Calculated properties

Crystal; Symmetry; Theory; Number of 3d electrons per copper atom in filled states; Barycentre of the filled part of the Cu 3d band referenced to the valence band edge Ev [eV]; Number of 2p electrons per carbon atom in filled states; Barycentre of the filled part of the C 2p band referenced to the valence band edge Ev [eV]; Number of 2p electrons per nitrogen atom in filled states; Barycentre of the filled part of the N 2p band referenced to the valence band edge Ev [eV]
C3H5CuN4S; P21/c; r2SCAN+rVV10; 9.7; -1.04; 2.7; -5.88; 3.0; -5.33